{"formula": "Pb5C4Ge", "sg": "I-4, #82", "xc": "PET-MAD-S 1.6 (machine-learned potential)", "isotropic shear modulus μ (Hill approximation) [GPa]": 41.38, "Hill Young's modulus EH [GPa]": 104.0, "elastic stiffness c11 [GPa]": 116.5, "elastic stiffness c12 [GPa]": 43.03, "elastic stiffness c13 [GPa]": 53.61, "elastic stiffness c33 [GPa]": 107.8}
{"formula": "Ti3C2V", "sg": "P63/mmc, #194", "xc": "r²SCAN", "atomic volume [Å³/atom]": 12.3}
{"formula": "In2Al2PSb3", "sg": "R3m, #160", "xc": "MACE-MPA-0 (machine-learned potential)", "formation enthalpy [eV per atom]": -0.14}
{"formula": "MgCdInBi", "sg": "Pmmm, #47", "xc": "GGA-PBEsol", "atomic volume [Å³/atom]": 24.8}
{"formula": "Lu3GeS2", "sg": "P-3m1", "xc": "SG4", "formation enthalpy [eV per atom]": -1.56}
{"formula": "NbRuRhAl", "sg": "P4mm, #99", "xc": "HISS+SOC", "calculated VBM–CBM gap [eV]": 0.00}
{"formula": "NaS2F2", "sg": "C2/m", "xc": "WC", "formation enthalpy [eV per atom]": -1.29}
{"formula": "ZnGa2SnAs4", "sg": "I-42m", "xc": "PET-OMat-S (machine-learned potential)", "elastic stiffness c44 [GPa]": 40.32, "Poisson's ratio (Hill)": 0.260, "polycrystalline P-wave velocity [km s⁻¹]": 4.334, "shear sound speed (polycrystalline) [km s⁻¹]": 2.470, "Debye temperature derived from elastic moduli [K]": 279.2}
{"formula": "HfMnAu4", "sg": "P4/mmm, #123", "xc": "HSE06", "elastic stiffness c13 [GPa]": 106.1, "elastic stiffness c33 [GPa]": 239.5, "elastic stiffness c44 [GPa]": 62.12, "max. atomic spin moment ms [Bohr magnetons]": 4.514, "Poisson's ratio (Hill)": 0.354}
{"formula": "Sc3AlGeO8", "sg": "Cm, #8", "xc": "r²SCAN+rVV10", "atomic volume [Å³/atom]": 11.2}
{"formula": "NaAlSbH", "sg": "P63mc, #186", "xc": "GGA-PBEsol", "static dielectric constant ε0": 13.4}
{"formula": "TiCu2", "sg": "P6/mmm, #191", "xc": "r²SCAN+SOC", "DOS near EF (about ±0.2 eV) [states/eV per atom]": 0.662}
{"formula": "MgGeN2", "sg": "R3m, #160", "xc": "rev-vdW-DF2", "atomic volume [Å³/atom]": 12.1}
{"formula": "Sn2Cd3Se2Te3", "sg": "R3m, #160", "xc": "optB88-vdW", "DOS near EF (about ±0.2 eV) [states/eV per atom]": 0.179}
{"formula": "MoReSi", "sg": "P-62m", "xc": "LDA", "DOS near EF (about ±0.2 eV) [states/eV per atom]": 0.498}
{"formula": "Mn2Co3In", "sg": "Cmmm, #65", "xc": "PET-OMat-S (machine-learned potential)", "atomic volume [Å³/atom]": 12.7}
{"formula": "CsVCl6", "sg": "C2/m, #12", "xc": "PET-OMat-S (machine-learned potential)", "remark": "without LO-TO splitting", "highest optical phonon frequency at Γ [cm^-1]": 335}
{"formula": "CaMgTl2Cl6", "sg": "R-3", "xc": "GGA-PBEsol", "static dielectric constant ε0": 16.6}
{"formula": "Ga2Al3Bi5", "sg": "I-4m2, #119", "case": "at the lattice parameters of Ga2Al3Sb5", "xc": "r²SCAN", "remark": "without LO-TO splitting", "highest optical phonon frequency at Γ [cm^-1]": 345}
{"formula": "half-Heusler LiZnP", "case": "under biaxial strain of -2% in the (111) plane", "xc": "HSE06", "calculated lowest direct band-gap energy E_dir [eV]": 2.600}
{"formula": "Heusler HfPd2Sn", "sg": "Fm-3m, #225", "case": "under biaxial strain of +1.6% in the (001) plane", "xc": "r²SCAN", "remark": "without LO-TO splitting", "highest optical phonon frequency at Γ [cm^-1]": 154}
{"formula": "TaRhNiCu", "sg": "I-4m2, #119", "xc": "r²SCAN-L", "DOS near EF (about ±0.2 eV) [states/eV per atom]": 0.469, "Fermi-surface average of vF [10⁵ m/s]": 4.556}
{"formula": "CaLa2Mg", "sg": "P4/mmm", "xc": "GGA-PBEsol", "formation enthalpy [eV per atom]": 0.01}
{"formula": "CrGa", "sg": "Cmcm, #63", "xc": "HSE12s", "remark": "doubtful: it relaxed to a cell whose proportions differ from the given one's by over 8%; without LO-TO splitting", "highest optical phonon frequency at Γ [cm^-1]": 234}